DFT results

With optB88-vdW, we obtain for Bi2InSe4 [R-3m] a theoretical density of 7.08 g cm⁻³, a formation energy with respect to competing phases of 36 meV/atom and a DOS at the Fermi level of 0.85 per eV per atom.